| crystal | space group | case | theory | remark | γ_surf [J/m²] |
|---|---|---|---|---|---|
| TaVO5 (010) | P21/m | 9.3 Å film | r2SCAN+rVV10 | - | 0.94 |
| delafossite LaCuO2 (11-20) | R-3m | 9.6 Å film | DFT-r2SCAN | - | 0.84 |
| WCoAl (0001) | P3112 | 4.3 Å film | DFT (LDA) | - | 2.11 |
| MgSnAs2 | R3m | (11-20) surface, 8.7 Å film | vdW-DF-cx | doubtful: it includes the strain energy of another functional's geometry | 0.62 |
| Zn3Si2GeN6 (10-10) | P31m | 9.4 Å film | r2SCAN+D3(BJ) | doubtful: it includes the strain energy of another functional's geometry | 1.51 |
| CoFe (11-20) | R-3m | 5.1 Å film | EAM (force field) | - | 2.02 |
| VMoNi4 (110) | C2/m | 4.9 Å film | DFT-r2SCAN | doubtful: it includes the strain energy of another functional's geometry | 3.09 |
| Ge3Si6C (010) | Cm | 3.8 Å film | DFT-PBE | doubtful: it includes the strain energy of another functional's geometry | 0.94 |
| TiGa3 (111) | Pm-3m | 11.4 Å film | PET-OMat-S (machine-learned potential) | - | 0.53 |
| α-WSi2 (001) | - | 11.7 Å film | DFT (LDA) | doubtful: it includes the strain energy of another functional's geometry | 2.86 |
| CoNi2Si6 (100) | I4/mmm | 5.7 Å film | DFT-PBEsol | doubtful: it includes the strain energy of another functional's geometry | 1.87 |
| Ni2GeSi (010) | Pmc21 | 17.2 Å film | DFT-PBE | - | 1.90 |